Calculated properties

formula, symmetry, case, theory, remark, electron band mass [m_0]
ordered AlP0.5As0.5, R3m, -, DFT-PBE, -, 0.35
CdNb2S7Zn, C2, -, DFT-PBEsol, doubtful, 1.23
ordered W0.5Mo0.5O3, Amm2, under 4.5 GPa pressure, GLLB-SC, doubtful, 0.55
ordered In0.75Ga0.25P, R3m, "+3% [0001] uniaxial strain, lateral dimensions fixed", DFT (LDA), doubtful: the gap is so narrow that the bands may be inverted, 0.04